Formula & Space group & System & Method & Remark & Result \\
\hline
Al$_{2}$NiRh & P4/mmm, tetragonal & neutral antisite nickel on the rhodium sublattice (NiRh), 32-atom host supercell, chemical potentials taken from the elemental phases & MACE-MPA-0 (machine-learned potential) & - & E$_{f}$ 0.95 eV \\
MoN$_{3}$Nb$_{2}$ & P$\bar{6}$m2, hexagonal & neutral antisite niobium on the molybdenum sublattice (NbMo), 24-atom host supercell, chemical potentials taken from the elemental phases & DFT (LDA) & doubtful: it includes the strain energy of another functional's geometry & E$_{f}$ -2.10 eV \\
ordered GeS$_{0.5}$Se$_{0.5}$ & - & neutral antisite sulfur on the germanium sublattice (SGe) (next to 1 S and 2 Se) in a sheet, 32-atom host supercell, chemical potentials taken from the elemental phases & DFT-PBE & doubtful: it includes the strain energy of another functional's geometry & E$_{f}$ 1.64 eV \\
ordered MoS$_{1.5}$Se$_{0.5}$ & Imm2, orthorhombic & indium replacing molybdenum (InMo) (next to 2 S and 4 Se), 1 of 8 replaced & r2SCAN+D3(BJ) & - & cell length a 3.230 Å; lattice parameter b 24.96 Å; unit-cell edge length c 5.688 Å; mean distance between the dopant and its 6 nearest neighbours 2.614 Å; ΔV$_{atom}$/V$_{atom}$ 3.175 % \\
ordered CdTe$_{0.5}$Se$_{0.5}$ & P$\bar{4}$m2, tetragonal & gallium replacing cadmium (GaCd), 1 of 16 replaced & DFT-PBE & doubtful & ΔE$_{sub}$ 0.68 eV \\
AlO$_{4}$ScZn & R3m, rhombohedral & - & MACE-MPA-0 (machine-learned potential) & - & lowest optical phonon frequency at Γ (imaginary shown as negative) 104.4 cm⁻¹ \\
ordered PbS$_{0.5}$Se$_{0.5}$ & R$\bar{3}$m, rhombohedral & - & SevenNet-0 (machine-learned potential) & - & volume 28.6 Å³ per atom \\
CdClI$_{2}$Mg$_{2}$P & P4/mmm, tetragonal & neutral antisite phosphorus on the iodine sublattice (PI), supercell size: 28 atoms & DFT-PBE & - & electronic density of states near the Fermi level (within about 0.4 eV) 0.267 states/eV per atom \\
anhydrite (CaO$_{4}$S) & Cmcm, orthorhombic & (100) surface plane, 3.5-Å-thick slab & DFT-r2SCAN & - & calculated VBM–CBM gap 5.87 eV \\
ordered Co$_{2}$Hf$_{0.5}$Zr$_{0.5}$Si$_{2}$ (010) surface & C2/m, monoclinic & 7.4-Å-thick slab & RPBE & - & electronic density of states near the Fermi level (within about 0.2 eV) 1.007 states/eV per atom \\
Li2CaSiO4 & I-42m & (100) surface, 12.6 Å film & DFT (LDA) & doubtful: it includes the strain energy of another functional's geometry & surface energy γ 1.41 J m-2 \\
Li & - & (0001) film, about 10 Å thick, with Sc for the outermost Li & DFT-PBE & - & electronic density of states near the Fermi level (within about 0.2 eV) 1.359 states/eV per atom \\